Calculated properties

Q: What does DFT-PBEsol give for As_P in AlInPSb [R3m] (1 of 7 replaced)?
A: The DOS within ~0.4 eV of E_F is 0.099 states/eV per atom.

Q: What does r2SCAN+rVV10 give for AlV6Sb [Pm-3]?
A: The DOS within ~0.4 eV of E_F is 1.120 states/eV per atom.

Task: estimate the DFT-PBEsol result for a neutral Ta-on-Si antisite (next to 4 Mo, 5 Si and 1 Ta) in TaWMo2Si8 [Pmmm] (24-atom cell).
Answer: DOS within ~0.4 eV of E_F 0.251 states/eV per atom

Task: estimate the RPBE result for Ga_Sn (12-fold site) in Sn2Cd3Ag3 [Pmm2] (25% Ga substitution).
Answer: DOS within ~0.4 eV of E_F 0.323 states/eV per atom